r2SCAN+rVV10 run on AlN with 25% cation-site Yb doping in the layered-hexagonal (h-BN-type) phase, layers held planar, stress-free, one quasi-random Al36Yb12N48 cell (remark: not checked against measurements) finished: energy above the wurtzite phase = 203.9 meV per formula unit
HSE06 on r2SCAN+rVV10 geometries run on B1-phase ZnO with Cd occupying 41.7% of cation sites, stress-free, one quasi-random Zn28Cd20O48 cell (remark: the same calculation in r2SCAN+rVV10 missed its lab check) finished: energy above the wurtzite phase = 190.0 meV per formula unit
DFT-LDA run on vacancy-compensated Be-substituted B1-Al₀.₆₇Sc₀.₃₃N (dopant cation fraction 6.25%, 2.08% of N sites empty), stress-free, one quasi-random Al29Sc16Be3N47 cell (remark: the same calculation in r2SCAN+rVV10 missed its lab check) finished: energy above the wurtzite phase = 15.4 meV per formula unit
GGA-PBEsol run on zinc blende GaN with Ca on 16.7% of the cation sites and Ti on 16.7% of the cation sites, stress-free, one quasi-random Ga32Ca8Ti8N48 cell (remark: not checked against measurements) finished: energy above the wurtzite phase = 39.6 meV per formula unit